Rb2MnHf2Se6 (rubidium manganese hafnium selenide) (No. 12) / r²SCAN+rVV10 / magnetic moment 0.00 μ_B/atom
Ce6B2C3Br3 (P2/m) / r²SCAN / magnetic moment 0.00 μ_B/atom
Ba3U2NpO9 (barium uranium neptunium oxide) (No. 164) / r²SCAN+U / magnetic moment 0.47 μ_B/atom
Al5O8 (P63mc) / r²SCAN / magnetic moment 0.08 μ_B/atom
Eu6OsO12 (europium osmium oxide) (No. 148) / r²SCAN / magnetic moment 2.00 μ_B/atom
Ti3V2Ga3 intermetallic (No. 193) / r²SCAN / magnetic moment 0.00 μ_B/atom
iron trifluoride (No. 191) / r²SCAN+U / magnetic moment 0.00 μ_B/atom
HfTi2Sn (Cmcm) / r²SCAN / magnetic moment 0.00 μ_B/atom
HgUBr6 (P-1) / r²SCAN+U / magnetic moment 0.00 μ_B/atom
CoZn5 intermetallic (No. 65) / r²SCAN / magnetic moment 0.00 μ_B/atom
Ti4Co3 intermetallic (No. 148) / r²SCAN / magnetic moment 0.12 μ_B/atom
La4FeRu3As4O4 (P-4m2) / r²SCAN / magnetic moment 0.00 μ_B/atom
FeNiRhGa intermetallic (No. 216) / r²SCAN / magnetic moment 1.04 μ_B/atom
Cd4MnSe5 (cadmium manganese selenide) (No. 82) / r²SCAN+rVV10 / magnetic moment 0.00 μ_B/atom
alpha-cobalt(II) orthosilicate / r²SCAN+U / magnetic moment 0.00 μ_B/atom
K3Y3NpSe8 (potassium yttrium neptunium selenide) (No. 166) / r²SCAN+rVV10 / magnetic moment 0.00 μ_B/atom
K2Mn3Te4 (potassium manganese telluride) (No. 72) / r²SCAN+rVV10 / magnetic moment 0.00 μ_B/atom
TaFeSi (tantalum iron silicide) (No. 189) / r²SCAN / magnetic moment 0.00 μ_B/atom
LiPuHfS4 (lithium plutonium hafnium sulfide) (No. 74) / r²SCAN / magnetic moment 0.71 μ_B/atom
CoSO4 (P3121) / r²SCAN+U / magnetic moment 0.00 μ_B/atom
Zr5Ni2Sb (zirconium nickel antimonide) (No. 140) / r²SCAN / magnetic moment 0.00 μ_B/atom
SrMn6O12 (strontium manganese oxide) (No. 12) / r²SCAN+U / magnetic moment 0.00 μ_B/atom
C10H22I2N10NiS2 (No. 2) / r²SCAN+rVV10 / magnetic moment 0.04 μ_B/atom
Ba3U2PuO9 (barium uranium plutonium oxide) (No. 8) / r²SCAN+U / magnetic moment 0.53 μ_B/atom